Computed values

Formula  Case  Method  N(E) within ~0.2 eV of E$_{F}$ [states/eV per atom]
Ir  thin film exposing the (0001) face, approximately 13 Å thick, with Ru on the outermost Ir sites  HISS+SOC  0.816